r2SCAN with HSE06 band edges gives a germanium-on-lutetium antisite defect in lutetium pyrogermanate in P-1 (2i site at (0.23, 0.45, 0.24), under the growth conditions most favorable for the defect) an energy of defect formation with the Fermi level at the gap centre of 1.27 eV.
r2SCAN with HSE06 band edges gives iron at the magnesium position in ordered MgSe0.2S0.8 in I4/mmm (2a position with (x, y, z) = (0, 0, 0)) a number of unpaired electrons per defect of charge +2 of 4, a number of unpaired electrons per defect of charge +1 of 5, a number of unpaired electrons per defect of charge 0 of 4 and a number of unpaired electrons per defect of charge -1 of 3.
HSE06 hybrid DFT predicts that S on Cd's site in CdZn3S4 in P-43m (remark: further charges may be stable) has a (3+/2+) defect level above the top of the valence band of 0.06 eV, a (3+/2+) defect level below the bottom of the conduction band of 2.88 eV, a (2+/+) defect level above the top of the valence band of 0.14 eV, a (2+/+) defect level below the bottom of the conduction band of 2.80 eV, a (+/0) defect level above the top of the valence band of 0.87 eV and a (+/0) defect level below the bottom of the conduction band of 2.07 eV.
r2SCAN+rVV10 predicts that Au3Sb2F18 in P2_1/c has a monolayer total magnetic moment of 0.00 μB per formula unit, a monolayer thickness excluding van der Waals radii of 8.50 angstrom, an interlayer spacing in the crystal of 7.84 angstrom and a closest atomic contact between neighboring layers of 2.76 angstrom.
HSE06 hybrid DFT predicts that a bismuth vacancy in Bi2Si3O9 in P6_3/m has a (-/3-) defect level above the top of the valence band of 1.80 eV and a (-/3-) defect level below the bottom of the conduction band of 3.29 eV.
r2SCAN meta-GGA gives a small electron polaron in ilmenite-type magnesium metastannate (remark: no self-trapped carrier was found) a self-trapping energy of 0.00 eV.
r2SCAN meta-GGA gives the (100) surface of Ni2CuAl3 in P4/mmm (ending in half a plane of Ni2Cu over 3 Al) a scalar surface stress ½ Tr f (positive if tensile) of 2.1 N/m.
r2SCAN with HSE06 band edges gives Pd on Ti's site in rutile TiO2 in P42/mnm (in the growth that favours it most) (remark: further charges may be stable) an energy of defect formation with the Fermi level at the gap centre of 1.02 eV.
HSE06 hybrid DFT gives a (102)-oriented surface of BaZnPF in P4/nmm (top layer ZnF, then Ba, from the bulk band edges) a conduction band minimum below the vacuum level of 2.56 eV.
r2SCAN meta-GGA gives a (20-1)-oriented surface of zirconium titanium nitride ZrTi4N in C2/c (top layer ZrTi4, then N) a vacuum work function of 4.20 eV.
r2SCAN+rVV10 with HSE06 band edges gives Mg on Te's site in MgMoTeO6 in P21212 (remark: further charges may be stable) a number of unpaired electrons per defect of charge 0 of 0.00, a number of unpaired electrons per defect of charge -1 of 1 and a number of unpaired electrons per defect of charge -2 of 0.00.
r2SCAN+rVV10 gives a (010)-oriented surface of Ag2SnTeS2 in Imm2 (top layer Ag, then S) an E_surf of 0.39 J m-2.
r2SCAN meta-GGA gives a (101)-oriented surface of Ho-Fe-Al compound HoFe4Al8 in I4/mmm (top layer Al, then Fe2Al2) a vacuum work function of 4.28 eV.
r2SCAN meta-GGA gives a (110)-oriented surface of Dy-Cu-Au compound DyCu4Au in F-43m (top layer DyCu2Au, then 2 Cu) a vacuum work function of 3.43 eV.
r2SCAN with HSE06 band edges gives interstitial Hf in HfO2 in P42/nmc (remark: further charges may be stable) a number of unpaired electrons per defect of charge +4 of 0.00, a number of unpaired electrons per defect of charge +3 of 1, a number of unpaired electrons per defect of charge +2 of 0.00, a number of unpaired electrons per defect of charge +1 of 1 and a number of unpaired electrons per defect of charge 0 of 0.00.
r2SCAN meta-GGA predicts that a (001)-oriented surface of lithium terbium oxide LiTbO2 in Pnma (top layer Li, then a half-occupied layer of O, O and Tb, from the bulk band edges) (remark: 4f levels left out) has an ionisation energy of 5.20 eV.